Computed values

1. CdRhPtBi in F-43m, cubic: DFT-PBEsol density of states within about 0.2 eV of the Fermi energy 0.908 states/eV per atom, ⟨v<sub>F</sub>⟩ 3.433 10⁵ m/s
2. Cu<sub>2</sub>NiSn in Amm2, orthorhombic: DFT-PBE density of states within about 0.2 eV of the Fermi energy 0.432 states/eV per atom